Computed values

- one added water molecule (whole or as two hydroxyls) in amorphous In-Zn oxide (In:Zn = 1:2), at a site beside a void where it rests at charge 0 as two hydroxyls, with O bonded to In at 2.12 Å, In at 2.20 Å, and O bonded to Zn at 1.99 Å, In at 2.25 Å, In at 2.33 Å: HSE06 (relaxed in HSE06) (remark: a learned potential made the glass; not checked against measurements, and a related check on crystals missed; one site in one model) energy change on splitting the molecule into two hydroxyl groups -0.17 eV
- atomic I adsorbed on Si/Ti-terminated Ti5Si3(0001): optB88-vdW//rev-vdW-DF2 (remark: the same calculation in rev-vdW-DF2 missed its lab check; the program warned about an electronic state) E<sub>ads</sub> (negative if bound) -4.04 eV, reaction energy of formation from gaseous HI and gaseous H<sub>2</sub> -2.96 eV
- amorphous In-Ga-Zn oxide (In:Ga:Zn = 10:1:1), O atom (bonded to 3 In and 1 Zn; 3.43 Å from the defect) at interstitial H (charge +1; as a hydroxyl; nearest metals In at 2.5 Å, In at 2.7 Å, Ga at 2.7 Å, In at 2.8 Å and In at 2.9 Å): DFT-r2SCAN (remark: such values missed their lab check; a learned potential made the glass; includes a lasting rearrangement of the glass) C_Q (e²qQ/h) of ¹⁷O 1.40 MHz, electric field gradient asymmetry parameter 0.46
- metathesis reaction TaCl<sub>5</sub> + SiH<sub>2</sub>Cl<sub>2</sub> → TaHCl<sub>4</sub> + SiHCl<sub>3</sub> in the gas phase: ωB97M-V//ωB97X-D3(BJ) (remark: not checked against measurements) enthalpy barrier at 298 K with respect to the free reactants on the singlet potential energy surface 66.3 kJ/mol
- H-terminated Si(001)-(2×1) under −3.0% biaxial strain, reaction GeH4(g) + H* → GeH3* + H2(g) (exchange with a surface group; the two bonds swap partners) at a surface Si atom, 2.22 nm² surface cell: HSE06-D3(BJ)//r2SCAN+rVV10 (remark: not checked against measurements) reactant adsorption energy (negative if bound) -0.27 eV, E(separated products) − E(separated reactants) -0.41 eV, reaction energy from separated reactants to adsorbed products, before desorption -0.47 eV, desorption energy of the gaseous product 0.06 eV
- tetragonal (P42/nmc) ZrO<sub>2</sub> co-doped with 3.12 at.% In and 3.12 at.% Ta (cation basis), zero pressure, one Zr<sub>30</sub>InTaO<sub>64</sub> SQS: r2SCAN+rVV10 crystal volume per cation-sublattice site 33.62 Å^3
- the aqueous cleavage of the Si-N bond of Si(NH2)3-NH2 (a cluster model of silicon nitride) by water, 3 further explicit waters, in pure water, associative path: PBE0-D3(BJ)/SMD//B3LYP-D4 (remark: this method missed its lab check) G(reactant complex) − G(separated reactants) at 25 °C 3.3 kJ/mol, activation free energy from the separated reactants to the first transition state (Si–O bond formation) at 25 °C 69.7 kJ/mol, ΔG for forming the first intermediate, an adduct, from the separate reactants at 25 °C -11.6 kJ/mol, relative Gibbs energy of the adduct INT2 (25 °C, separated reactants as zero) -9.5 kJ/mol, ΔG<sub>TS2</sub> relative to the free reactants (Si-N breaking, T = 25 °C) -7.4 kJ/mol, Gibbs free energy of the product complex relative to the separated reactants at 25 °C -64.9 kJ/mol
- single-silanol-terminated (101) surface of α-cristobalite SiO<sub>2</sub> with a hydroxyl density of 4.9 nm⁻², etch step (*O)3SnF + HCl(g) → (*O)2SnClF···*OH (HCl adding across the Sn-O back bond; Sn in place of the reacting Si atom), 1.63 nm² surface cell: r2SCAN+rVV10 (remark: charges from the smooth valence density) total Bader charge of the gas-derived atoms at the transition state 0.03 e, total QTAIM charge of the gas-derived atoms with the reaction products adsorbed 0.15 e